Simulation summary

LDA gives H6Cu3NiO6Cl2 in R-3m a largest on-site spin moment of 1.335 μB.
HSE06 gives the (11-20) face of YRhAl4Ge2 in R-3m (t_film = 6.1 Å) a workfunction of 4.38 eV.
r2SCAN predicts that Ag replacing In (site 2 of 3) in Cu2In3Ga in P-4m2 (sublattice concentration 1/12) has an electronic density of states near the Fermi level (within about 0.4 eV) of 0.318 states/eV per atom.
r2SCAN predicts that a neutral Cr vacancy defect in Mo2CrIr5 in Amm2 (relative to the pure elements, supercell of 32 atoms) has a formation enthalpy of 2.15 eV.
HSE06 predicts that Mg8Pt2Bi3 in Cmmm (remark: doubtful: it includes the strain energy of another functional's geometry) has a formation energy from the elements of -0.43 eV atom⁻¹.
r2SCAN predicts that Na replacing Pb (6-fold site) in tetragonal red lead (sublattice concentration 1/12) has a substitution energy of 2.80 eV.
MS-PBEl gives a neutral interstitial N atom in Y3PdZn2 in P4/mmm (relative to the pure elements, supercell of 24 atoms) (remark: doubtful: it includes the strain energy of another functional's geometry) a formation enthalpy of -1.43 eV.
r2SCAN+SOC predicts that a neutral Zr interstitial in HfZrC2 in P-3m1 (36-atom cell) has an electronic density of states near the Fermi level (within about 0.4 eV) of 0.197 states/eV per atom.
HISS predicts that the (311) face of radium fluoride (RaF2) in Fm-3m (t_film = 9.5 Å) (remark: doubtful: it includes the strain energy of another functional's geometry) has an E_surf of 0.68 J m⁻².
LDA predicts that the (10-10) surface of Fr2ThI6 in P-3m1 (14.5 Å film) (remark: doubtful: it includes the strain energy of another functional's geometry) has an E_surf of 0.10 J m⁻².
HSE06 predicts that the (10-10) surface of Zr3Ir2AuAl3 in P-62m (12.6 Å film) has a workfunction of 3.95 eV.
N12 predicts that Hg replacing Zn in Zn2Sn2As3Sb in C2 (sublattice concentration 1/8) (remark: doubtful: it includes the strain energy of another functional's geometry) has a substitution energy of 0.62 eV.
BLYP gives the (100) face of Sr2Ni3 in Immm (t_film = 4.2 Å) an electronic density of states near the Fermi level (within about 0.2 eV) of 1.974 states/eV per atom.
PBEsol predicts that a neutral Cu vacancy defect (site 3 of 3) in Ca2Cu4AlGe3 in P-4m2 (relative to the pure elements, supercell of 30 atoms) has a formation enthalpy of 0.98 eV.
PET-MAD-S 1.6 (machine-learned potential) predicts that Cs2TlSb in P21/m has a compression modulus of 11 GPa.
HSE06+BSE predicts that silica (SiO2) in P6322 has a binding energy E_b of the lowest-energy direct exciton of 1.453 eV and a n at 589 nm including e–h interaction of 1.481. Experiment gives SiO2 (quartz, P3121) a refractive index of 1.55 (rounded). Experiment gives SiO2 (α-quartz, P3121) an exciton binding energy of 0.6 eV (single crystal, approximate, absorption edge minus first exciton peak).
TM predicts that Ti replacing Al (next to 1 N) in Al6C3N2 in R-3m (sublattice concentration 1/24) (remark: doubtful) has a total spin magnetic moment of the cell of 0.143 μB and a largest on-site spin moment of 0.115 μB.
MACE-MPA-0 (machine-learned potential) gives the (100) face of Cs3VO2S2 in Imm2 (t_film = 9.8 Å) (remark: doubtful: the cells may differ in a second way, such as a distortion that only some of them made, so their differences needn't come from the stated change) an E_surf of 0.16 J m⁻².
optB88-vdW gives Cu replacing Zn in SrAu2ZnSn in I-4m2 (sublattice concentration 1/5) (remark: doubtful: it includes the strain energy of another functional's geometry) a substitution energy of 0.33 eV.
vdW-DF3-opt1 predicts that Zr3TiIn3Se8 in R-3m has an electronic density of states near the Fermi level (within about 0.4 eV) of 0.538 states/eV per atom.
r2SCAN predicts that HfTiMoNi in P4mm has an a of 3.197 Å and a unit cell dimension c of 6.188 Å.
HISS gives the (001) face of NaRuBi2O6 in P21/c (t_film = 4.0 Å) (remark: not the ground state) a magnetization M of 0.30 μ_B/atom.
HSE06 predicts that Ta5TiFe2 in P-4m2 has a theoretical band gap E_g of 0.00 eV.
SevenNet-0 (machine-learned potential) gives Mg2Y2Pd8SnPb3 in Cm a formation energy from the elements of -0.61 eV atom⁻¹.
PBEsol gives In3Ga2As3Sb2 in Imm2 a shear modulus (VRH average) of 25.83 GPa, an E_VRH of 66.66 GPa, a Poisson's ratio (Voigt–Reuss–Hill average) of 0.290, a H_V (empirical estimate) of 3.900 GPa, a polycrystalline longitudinal sound velocity of 3.957 km/s and a polycrystalline transverse sound velocity of 2.151 km/s.
HSE06 gives the (11-20) face of BaSn2Te3 in P-3m1 (t_film = 9.2 Å) a theoretical band gap E_g of 1.60 eV.
r2SCAN+rVV10 predicts that Pb replacing Al in Ti2Co4GaAl in P4/mmm (sublattice concentration 1/4) has an electronic density of states near the Fermi level (within about 0.4 eV) of 0.359 states/eV per atom, a degree of spin polarisation around E_F of 66.40 %, a total spin magnetic moment of the cell of 9.038 μB and a largest on-site spin moment of 0.992 μB.
PBEsol gives the (010) face of Sr5Si4 in C2/m (t_film = 7.2 Å) an electronic density of states near the Fermi level (within about 0.2 eV) of 0.646 states/eV per atom.
mBEEF gives the (001) surface of SrCa2Ir in Cmcm (4.6 Å film) (remark: doubtful: it includes the strain energy of another functional's geometry) an E_surf of 0.49 J m⁻².
PBEsol predicts that neutral In on the As site (site 4 of 4) in In7PAs4Sb2 in R3m (relative to the pure elements, supercell of 42 atoms) (remark: doubtful: it relaxed to a cell whose proportions differ from the given one's by over 8%) has a formation enthalpy of 1.98 eV.
HSE06 predicts that the (101) face of V5S4 in I4/m (t_film = 11.8 Å) (remark: doubtful: it includes the strain energy of another functional's geometry) has an E_surf of 1.62 J m⁻².
PBEsol predicts that PtPdIn in C2/m has a mean atomic volume of 16.3 Å³ per atom.